Computed values

Within r2SCAN with HSE06 band edges, Pd in contact with BP (110) (remark: this method failed a lab check: a barrier's change between two contacts on one III–V crystal; this method failed a lab check: a barrier's change between two nitrides or other such compounds on Si or Ge) is found to have a Schottky barrier to the conduction band of 1.25 eV and a Schottky barrier to the valence band of 0.697 eV. Li2O (111) covered by Na (110) was studied in r2SCAN+rVV10 with HSE06 band edges (remark: this method failed a lab check: a barrier's change between two metals on one substrate), where its Schottky barrier to the conduction band equals 3.71 eV and its Schottky barrier to the valence band equals 2.96 eV.